Simulation summary

| Crystal | System | Method | ²⁵Mg nuclear quadrupole coupling constant [MHz] | η_Q | Spin density integrated over the atom's Voronoi cell [electrons] |
|---|---|---|---|---|---|
| rock-salt magnesium oxide | Pd replacing Mg, charge -1, spin 1/2, about D4h symmetry, nucleus: Mg with 6 O at 2.09 to 2.13 Å, 2.95 Å from the atom with the most spin, mean of 4 alike | HSE06 | -1.58 | 0.74 | -0.002 |